First-principles data

When the 24 Ga atoms in underdense amorphous InGaZnO4 of density 5.53 g/cm³ (pristine, quenched model 7) is calculated with r2SCAN with semicore states (remark: such values missed their lab check; a learned potential made the glass), the mean abs(C_Q) of Ga-71 over all sites is 19.1 MHz, the mean absolute value of C_Q (eQV_zz/h) for ⁷¹Ga in the 18 GaO4 units is 19.4 MHz and the mean absolute value of C_Q (eQV_zz/h) for ⁷¹Ga in the 5 GaO5 units is 15.2 MHz.